Simulation summary

At the B3LYP-D4/C-PCM with 12 explicit outer waters level, [TiOF(OH)3]²⁻ in aqueous solution (square pyramidal, singlet) shows a mean bond length ⟨Ti–F⟩ of 1.952 Å, a Ti–oxo bond length (avg.) of 1.687 Å, a Ti–O(H) bond length (avg.) of 1.974 Å, a number of hydrogen bonds donated to outer-sphere water molecules of 2 and a count of accepted hydrogen bonds from outer-sphere water of 8.
At the rev-vdW-DF2//r2SCAN+rVV10 level, the etch step (*Si)2(*SiF)SiF + H(g) → (*Si)(*SiF)SiHF + *Si• (H• breaking the Si-Si back bond) on Si(100)-(2×1), with one F on each dimer atom (1.18 nm² cell) (remark: not checked against measurements) shows an energy change from the separated reactants to the product of -1.23 eV.
At the RPBE//rev-vdW-DF2 level, CH3CH2C(O)CCHCCHCH on Mo(110) (remark: the same calculation in rev-vdW-DF2 missed its lab check) shows a reaction energy to form it from the gases CH4, H2O and H2 of 7.93 eV.
At the r2SCAN+rVV10 level, a slab model of the orthorhombic Pca21 HfO2 (011) surface (free-standing, 6 cation layers) (polar axis c, with 1 × (F⁻ added on the positive face and O replaced by F on the negative face) per 37 Å² cell) (remark: not checked against measurements) shows an ECoN in cation layer 1 (numbered from the positive face of the polarization) of 5.5, an ECoN in cation layer 2 (numbered from the positive face of the polarization) of 6.5, an ECoN in cation layer 3 (numbered from the positive face of the polarization) of 6.8, an ECoN in cation layer 4 (numbered from the positive face of the polarization) of 6.6, an ECoN in cation layer 5 (numbered from the positive face of the polarization) of 6.8 and an ECoN in cation layer 6 (numbered from the positive face of the polarization) of 5.3.